Simulation summary

At the optB88-vdW level, H3SBr (space group R3m) (+3% uniaxial strain along [1-100]) shows a calculated Eg^dir of 4.843 eV.